First-principles data

Sc2ZnIn [Fm-3m], on the lattice of Sc2ZnAl by DFT-r2SCAN → nearest-neighbor distance averaged over all atoms 2.908 Å, mean distance between the indium site and the 8 closest atoms 2.908 Å